Calculated properties

SnBeSe2 (space group P63mc) by r2SCAN meta-GGA (remark: doubtful: it includes the strain energy of another functional's geometry) → heat of formation -0.54 eV atom⁻¹
Cu2Ge (space group Fm-3m) by DFT-LDA → heat of formation 0.14 eV atom⁻¹
KAuH3 (space group I4/mmm) by PET-MAD-S 1.6 (machine-learned potential) → heat of formation -0.22 eV atom⁻¹
NaZnAs (space group P-6m2) by HSE06 hybrid DFT → heat of formation -0.47 eV atom⁻¹
SrCO3 (space group R3m) by DFT-LDA → heat of formation -2.56 eV atom⁻¹; vs expt.: SrCO3 (Pnma): formation enthalpy -1220.1 kJ/mol (298 K)
Ga2AlNP2 (space group Imm2) by DFT (PBEsol) → heat of formation -0.45 eV atom⁻¹
InGaAl2N3As (space group Cm) by DFT (PBEsol) → heat of formation -0.52 eV atom⁻¹
VAg (space group Pmma) by MS-B86bl (remark: doubtful: it includes the strain energy of another functional's geometry) → heat of formation 0.36 eV atom⁻¹